First-principles data

According to r²SCAN, orthorhombic Ga₅Zn₂Mg [Immm] has an avg. Bader charge (Mg) of 1.41 e, an avg. Bader charge (Zn) of -0.38 e and an avg. Bader charge (Ga) of -0.13 e. According to r²SCAN, monoclinic ReNa₂F₇ [C2/c] has an avg. Bader charge (Na) of 0.92 e, an avg. Bader charge (Re) of 2.93 e and an avg. Bader charge (F) of -0.68 e. At the r2SCAN+rVV10 level, monoclinic Y₃Ca₂Se₆ [C2/m] shows an avg. Bader charge (Ca) of 1.47 e, an avg. Bader charge (Y) of 1.89 e and an avg. Bader charge (Se) of -1.43 e. At the r2SCAN+rVV10 level, rhombohedral YLaPSe [R3m] shows an avg. Bader charge (La) of 1.59 e, an avg. Bader charge (Y) of 1.81 e, an avg. Bader charge (P) of -1.94 e and an avg. Bader charge (Se) of -1.46 e. At the r²SCAN level, orthorhombic Ru₂CaC₂ [Fddd] shows an avg. Bader charge (Ca) of 1.41 e, an avg. Bader charge (Ru) of 0.29 e and an avg. Bader charge (C) of -0.99 e. According to r²SCAN, monoclinic Ba₃F₈ [Cm] has an avg. Bader charge (Ba) of 1.73 e and an avg. Bader charge (F) of -0.65 e. At the r²SCAN level, monoclinic SnPt₂Ni₈ [C2/m] shows an avg. Bader charge (Ni) of 0.07 e, an avg. Bader charge (Pt) of -0.55 e and an avg. Bader charge (Sn) of 0.55 e. According to r2SCAN+rVV10, trigonal LaCaRbBr₆ [P3̄1c] has an avg. Bader charge (Rb) of 0.87 e, an avg. Bader charge (Ca) of 1.56 e, an avg. Bader charge (La) of 2.03 e and an avg. Bader charge (Br) of -0.74 e. According to r²SCAN, rhombohedral AuPd₃Sr₂ [R3̄m] has an avg. Bader charge (Sr) of 1.34 e, an avg. Bader charge (Pd) of -0.63 e and an avg. Bader charge (Au) of -0.78 e. According to r²SCAN, V5Fe4P4 [I4/m] has an avg. Bader charge (V) of 0.99 e, an avg. Bader charge (Fe) of 0.19 e and an avg. Bader charge (P) of -1.43 e. According to r²SCAN, monoclinic IrNiLa₃ [C2/m] has an avg. Bader charge (La) of 1.10 e, an avg. Bader charge (Ni) of -1.35 e and an avg. Bader charge (Ir) of -1.96 e. According to r2SCAN+rVV10, triclinic C₁₆H₁₈Cl₂N₂Pd [P1̄] has an avg. Bader charge (N) of -1.21 e, an avg. Bader charge (H) of 0.05 e, an avg. Bader charge (Pd) of 0.77 e, an avg. Bader charge (C) of 0.12 e and an avg. Bader charge (Cl) of -0.57 e. According to r²SCAN, orthorhombic Al₃La₂Ge [Pmm2] has an avg. Bader charge (La) of 1.37 e, an avg. Bader charge (Al) of -0.17 e and an avg. Bader charge (Ge) of -2.22 e. According to r²SCAN, orthorhombic Ga₇Co₅La [Imm2] has an avg. Bader charge (La) of 1.39 e, an avg. Bader charge (Co) of -0.19 e and an avg. Bader charge (Ga) of -0.06 e. At the r²SCAN level, tetragonal MoZr [P4/nmm] shows an avg. Bader charge (Zr) of 0.64 e and an avg. Bader charge (Mo) of -0.61 e. According to r²SCAN, monoclinic ScBi₃O₆ [P2₁/c] has an avg. Bader charge (Bi) of 1.89 e, an avg. Bader charge (Sc) of 2.11 e and an avg. Bader charge (O) of -1.30 e.